r2SCAN predicts that Sr2MnIr3Ge4 in P-4m2 has a density of states at the Fermi level with spin-orbit coupling of 0.55 per eV per atom.
r2SCAN gives Pt6Fe2B in Fm-3m, no. 225 an average Bader volume of Fe of 10.5 Å3, an average Bader volume of Pt of 17.2 Å3 and an average Bader volume of B of 4.5 Å3.
r2SCAN gives Sn2Y3Si2 in C2/m, no. 12 a σ_abs/V for a small spherical nanoparticle in water at λ = 400–700 nm of 14 μm²/μm³ and a σ_abs/V for a small spherical nanoparticle in water at λ = 700–1350 nm of 5.8 μm²/μm³.
r2SCAN gives Cu2Ca in Imma, no. 74 a modulus of the copper nuclear quadrupole coupling e²Qq/h of 13.3 MHz and a Cu NQR frequency ν_NQR (highest line) of 6.87 MHz.
r2SCAN+U+rVV10 gives CsCrCl3 in C2/c a valence-band separation E_v1 − E_v2 within the VBM spin channel of 1.02 eV.
r2SCAN predicts that ZrCoPdAl in F-43m has an intraband plasma frequency of 3.56 eV, a v_F,rms of 4.68 ×10⁵ m/s and an interconnect figure of merit ρλ of 18.6 ×10⁻¹⁶ Ω m².
r2SCAN+U gives Sn2MnSr3O9 in P-3m1, no. 164 an average Bader volume of Sr of 16.0 Å3, an average Bader volume of Mn of 6.6 Å3, an average Bader volume of Sn of 9.1 Å3 and an average Bader volume of O of 12.8 Å3.
r2SCAN+rVV10 gives La4Sr2P3O2 in I4/mmm, no. 139 a real part of the dielectric function at 633 nm of 5.3 and an absorptive part ε_2 of the complex permittivity for 633 nm light of 5.0.
r2SCAN+rVV10 predicts that NbInCsCl6 in C2/c, no. 15 has a per-atom electron population of the occupied Cl(3p) states of 5.4 and a mean energy of the filled chlorine 3p states measured from the valence band edge of -3.93 eV.
r2SCAN+rVV10 shifted to the HSE06 gap predicts that C5H6N6 in P2/c, no. 13 has an absorption threshold for vertical transitions at α = 1 μm⁻¹ of 6.10 eV, a computed excess of the optical onset over the energy gap of 0.07 eV, an absorption threshold for vertical transitions at α = 10 μm⁻¹ of 6.18 eV, an α_dir(589 nm) of 0.00 per μm and an ideal solar cell efficiency η (thickness L = 0.5 μm, direct absorption) of 0.0 %.
r2SCAN gives In3Zr5B in P6_3/mcm, no. 193 a bulk modulus of 102 GPa.
r2SCAN+rVV10 gives InY4S2 in Cmcm, no. 63 an average QTAIM charge of Y of 1.48 e, an average QTAIM charge of In of -2.14 e and an average QTAIM charge of S of -1.79 e.